We ran r2SCAN+rVV10 on the clean m-WO3(001) surface with an adsorbed Mo_2 cluster (lowest heaped or upright form) (remark: an atom lies within the surface) and found that its shortest Mo-Mo distance in the cluster is 2.16 Å, its distance to the nearest surface O atom is 1.98 Å, its cluster charge by Bader (QTAIM) partitioning is 2.09 e, its net spin magnetization of the cluster by Hirshfeld partitioning is 1.1 Bohr magnetons and its adhesion energy of the cluster to the support, without cluster relaxation energy (positive = attractive) is 5.40 eV.